Computed values

## rutile HfO2
r2SCAN+rVV10 results
density ρ: 9.34 g/cc
atomisation energy per atom: 7.94 eV/atom
expt.: HfO2 (phase not stated): density = 10.2 g/cm³, cohesive energy = 7.815 eV per atom (heats of formation)

## In3Ir(BO3)4 [P-1]
r²SCAN results
density ρ: 6.30 g/cc
ΔE vs. competing phases: 38 meV per atom
atomisation energy per atom: 5.76 eV/atom

## GdGaTiO5 [Pbam]
r2SCAN+U results
density ρ: 6.37 g/cc
ΔE vs. competing phases: -4 meV per atom

## LaHI2 [P6_3/mmc]
r2SCAN+rVV10 results
density ρ: 5.44 g/cc
ΔE vs. competing phases: -69 meV per atom
atomisation energy per atom: 3.88 eV/atom

## Co2O3 [Pbcn]
r2SCAN+U results
density ρ: 6.70 g/cc
ΔE vs. competing phases: 93 meV per atom
expt.: Co2O3 (hexagonal): density = 5.18 g/cm³

## Rh2AlSi2 [P-3m1]
r²SCAN results
density ρ: 6.68 g/cc
atomisation energy per atom: 5.49 eV/atom
DOS at the Fermi level: 0.253 per eV per atom

## Sb2(SeO6)(SO4)2 [R-3]
r2SCAN+rVV10 results
density ρ: 4.65 g/cc
atomisation energy per atom: 4.03 eV/atom

## Ba26ScO26N [I4mm]
r2SCAN0 results
density ρ: 6.01 g/cc